Formula & System & Theory & Remark & Result \\
\hline
amorphous In-Ga-O with In:Ga = 2:1 & In atom (bonded to 6 O; 3.76 Å from the defect) at an O vacancy with one H 2.6 Å away (charge -1; as H on metal; the missing O was bonded to 3 In and 1 Ga; the metals nearest to the vacant site are In at 1.7 Å, Ga at 2.2 Å, In at 2.2 Å, Ga at 2.5 Å and Ga at 3.5 Å) & LAK on r2SCAN geometries & such values missed their lab check, which had only other elements; a learned potential made the glass; metals trap two of the electrons, and in HSE06 such forms are almost never as stable as charge +1 & ¹¹⁵In C_Q 63 MHz \\
amorphous In-Zn-O with In:Zn = 2:1 & In atom (bonded to 6 O; 3.50 Å from the defect) at an O vacancy holding two H (charge +2; as one H on metal and a hydroxyl; the missing O was bonded to 1 In and 2 Zn; nearest metals Zn at 1.7 Å, In at 2.1 Å, Zn at 2.5 Å, In at 3.4 Å and In at 3.5 Å) & HSE06 on r2SCAN geometries & such values missed their lab check, which had only other elements; a learned potential made the glass & ¹¹⁵In C_Q -144 MHz \\
amorphous In-Ga-O with In:Ga = 3:1 & In atom (bonded to 5 O at 2.11 to 2.22 Å), pristine, quenched model 6 & DFT-r2SCAN & such values missed their lab check, which had only other elements; a learned potential made the glass & ¹¹⁵In C_Q 203 MHz; η$_Q$ 0.70 \\
amorphous In-Zn-O with In:Zn = 5:1 & In atom (bonded to 5 O; 3.36 Å from the defect) at an O vacancy with one H 2.8 Å away (charge -1; as H on metal; the missing O was bonded to 3 In; the metals nearest to the vacant site are In at 1.5 Å, In at 1.9 Å, In at 2.3 Å, In at 2.8 Å and In at 3.4 Å) & LAK on r2SCAN geometries & such values missed their lab check, which had only other elements; a learned potential made the glass; metals trap two of the electrons, and in HSE06 such forms are almost never as stable as charge +1; the sign means little, as η is near 1 & ¹¹⁵In C_Q 99 MHz \\
amorphous In2O3 & In atom (bonded to 6 O; 3.68 Å from the defect) at interstitial H (charge +1; as a hydroxyl; nearest metals In at 2.4 Å, In at 2.7 Å, In at 2.7 Å, In at 2.8 Å and In at 2.8 Å) & LAK on r2SCAN geometries & such values missed their lab check, which had only other elements; a learned potential made the glass & ¹¹⁵In C_Q 151 MHz \\